{"formula": "WMoP₂As₂", "sg": "Cm", "case": "-1% uniaxial strain along [001]", "xc": "GGA-PBEsol", "longest distance from W to its first shell of neighbours [Å]": 2.581, "mean transverse strain [%]": 0.261}
{"formula": "W2MoO9", "sg": "Cmmm", "case": "-2.4% uniaxial strain along [010]", "xc": "GGA-PBEsol", "longest distance from W to its first shell of neighbours [Å]": 1.916, "mean transverse strain [%]": 0.339}
{"formula": "NbW₂MoSe₈", "sg": "Pmm2", "case": "-2.4% uniaxial strain along [001]", "xc": "PBE+D3(BJ)", "longest distance from W to its first shell of neighbours [Å]": 2.544, "mean transverse strain [%]": 0.457}
{"formula": "MoW₂S₉", "sg": "Cmmm", "xc": "GGA-PBEsol", "longest distance from W to its first shell of neighbours [Å]": 2.334}
{"formula": "WMo", "sg": "Cmme", "case": "-0.8% biaxial strain in the (001) plane", "xc": "GGA-PBEsol", "longest distance from W to its first shell of neighbours [Å]": 2.740, "strain normal to the (001) plane [%]": 0.729}
{"formula": "WMoN₂", "sg": "Pmm2", "case": "-1.5% uniaxial strain along [100]", "xc": "r²SCAN", "longest distance from W to its first shell of neighbours [Å]": 2.185, "mean transverse strain [%]": 0.356}
{"formula": "NbWO4", "sg": "Cmmm", "case": "-0.75% uniaxial strain along [100]", "xc": "GGA-PBEsol", "longest distance from W to its first shell of neighbours [Å]": 2.038, "mean transverse strain [%]": 0.165}
{"formula": "VW", "sg": "Cmmm", "case": "-4.5% biaxial strain in the (001) plane", "xc": "GGA-PBE", "longest distance from W to its first shell of neighbours [Å]": 2.698, "strain normal to the (001) plane [%]": 5.140}
{"formula": "Ti₂VWSi₈", "sg": "C222", "case": "-1% biaxial strain in the (001) plane", "xc": "r²SCAN", "longest distance from W to its first shell of neighbours [Å]": 2.765, "strain normal to the (001) plane [%]": 0.354}
{"formula": "WMo3Te8", "sg": "Imm2", "xc": "rev-vdW-DF2", "longest distance from W to its first shell of neighbours [Å]": 2.736}
{"formula": "ZrWGa₆", "sg": "C2/m", "case": "+1% biaxial strain in the (010) plane", "xc": "GGA-PBE", "longest distance from W to its first shell of neighbours [Å]": 2.957, "strain normal to the (010) plane [%]": -0.784}
{"formula": "TiWO5", "sg": "Amm2", "case": "+0.8% uniaxial strain along [010]", "xc": "LDA", "longest distance from W to its first shell of neighbours [Å]": 1.983, "mean transverse strain [%]": -0.218}
{"formula": "TaNbW2", "sg": "P2/m", "case": "+2% biaxial strain in the (001) plane", "xc": "GGA-PBEsol", "longest distance from W to its first shell of neighbours [Å]": 2.842, "strain normal to the (001) plane [%]": -1.903}
{"formula": "Cr₂WMoN₄", "sg": "Cm", "case": "+2.4% biaxial strain in the (100) plane", "xc": "GGA-PBE", "longest distance from W to its first shell of neighbours [Å]": 2.171, "strain normal to the (100) plane [%]": -1.413}
{"formula": "W3MoGeSi7", "sg": "Cm", "case": "+3.6% biaxial strain in the (001) plane", "xc": "r²SCAN", "longest distance from W to its first shell of neighbours [Å]": 2.740, "strain normal to the (001) plane [%]": -1.247}
{"formula": "WMo2", "sg": "Fmmm", "case": "-1.5% biaxial strain in the (001) plane", "xc": "GGA-PBE", "longest distance from W to its first shell of neighbours [Å]": 2.761, "strain normal to the (001) plane [%]": 1.306}